According to r2SCAN+D3(BJ), a neutral Sbᵢ center in Ga₅Al₂As₆Sb (R3m) (simulation box of 42 atoms) (remark: doubtful: the moment doesn't fit the electron count, so bands are partly filled on this k-mesh) has a net spin magnetic moment per cell of 0.698 μ_B and a largest local magnetic moment (spin contribution) of 0.168 μ_B.
According to DFT (PBEsol), a film, in (100) orientation, of TaRuRhGe (~8 Å thick, outermost Rh replaced by Co) has a work function Φ of 4.59 eV.
According to DFT (PBEsol), a Ru_Hf center (8-fold site) in Hf₅Si₃ (P6₃/mcm) (1 out of 20) has a N(E) within ~0.4 eV of E_F of 0.546 states/eV per atom.
At the HSE06 hybrid DFT level, the ScIrGa (101̄0) surface (P6̄2m) (12.1 Å thin film) (remark: doubtful: it includes the strain energy of another functional's geometry) shows a surface energy σ of 1.72 J m-2.
According to r2SCAN meta-GGA, the BaAu₂GeTe₄ (010) surface (I222) (15.9 Å thin film) has an electron affinity of 4.71 eV.
According to DFT (PBEsol), Ce₂In (P6₃/mmc) has a N(E) within ~0.2 eV of E_F of 3.362 states/eV per atom, a spin polarization ratio near the Fermi energy of 61.13 % and a largest local magnetic moment (spin contribution) of 1.048 μ_B.
At the WC level, the Cd₂ZnSeTe₂ (010) surface (Cmc2₁) (7.6 Å thin film) shows an electron affinity of 3.93 eV.
At the PET-OMAD-S (machine-learned potential) level, TaPtCu₄ (F4̄3m) shows an enthalpy of formation of -0.23 eV per atom.